First-principles data

TiCa2GeO6 (R3, no. 146) | MACE-MPA-0 (machine-learned potential) | mean atomic volume 12.2 Å^3/atom
SnSi3Ge4 (P-4m2, no. 115), -0.8% uniaxial deformation along [001] | PET-MAD-S 1.6 (machine-learned potential) | mean atomic volume 23.0 Å^3/atom